DFT results

Crystal & Space group & System & Method & Remark & Electron band mass [m0] & observed \\
\hline
orthorhombic GeS & Pnma, #62 & two-dimensional crystal, layer count 2 & rVV10 & doubtful & 1.42 & - \\
Mo4S5SeTe2 & Cm & - & rev-vdW-DF2 & - & 0.59 & - \\
Al8C4S3O & R3m, #160 & - & PBEsol & - & 0.32 & - \\
InAlO3 & R32, #155 & - & PBE & - & 0.25 & - \\
Bi2Te3 & R-3m, #166 & - & PBE+D3 & doubtful: the gap is so narrow that the bands may be inverted & 0.09 & electron mass = 0.58 m_e (tetradymite, density-of-states) \\
HfZr2TiS4O4 & C2, #5 & - & r²SCAN & doubtful & 0.61 & - \\
SnHfO3 & R-3, #148 & - & rev-vdW-DF2 & - & 0.98 & - \\
ordered InSe0.5S0.5 & R3m, #160 & - & LDA & doubtful: the gap is so narrow that the bands may be inverted & 0.07 & - \\
WSSe & Imm2 & sheet, 1 layer & rev-vdW-DF2 & - & 0.39 & - \\
Mg2GeSiN4 & Pc, #7 & - & PBEsol & - & 0.30 & - \\
Cs2TeSe4 & C2/m, #12 & - & MS2 & - & 0.45 & - \\
Zn3SSeTe & Cm, #8 & - & PBE & - & 0.10 & - \\
Ga6P5As & C2 & - & PBE & - & 0.09 & - \\
GaAl5P2As4 & Cm, #8 & - & PBE & doubtful & 0.33 & - \\
Zn3Tl3AlGa2O12 & Cm, #8 & - & RPBE+U & - & 0.18 & - \\
Ga4Al2P3Sb3 & Cm, #8 & - & SCAN & - & 0.09 & - \\
gamma-GaSe & - & - & r2SCAN+D3(BJ) & - & 0.14 & GaSe (phase not stated): electron mass = 0.17 m_e (in the basal plane, direct-gap conduction band minimum) \\
Al6P2As3Sb & Cm, #8 & - & LDA & - & 0.21 & - \\
Cd4STeSe2 & Pm, #6 & - & PBEsol+D3 & - & 0.06 & - \\
ordered Si0.5Ge0.5O2 & C2221, #20 & - & revPBE & - & 0.57 & - \\
LiAlO2 & Pna21 & - & r²SCAN & - & 0.48 & - \\
Hf2ZrS5Se & Cm & - & PBE+D3(BJ) & doubtful & 0.54 & - \\
PbZnO2 & P4mm & sheet, 3 layers & r2SCAN+rVV10 & - & 0.37 & - \\
ZrSiC2 & R3m, #160 & - & LDA & - & 0.47 & - \\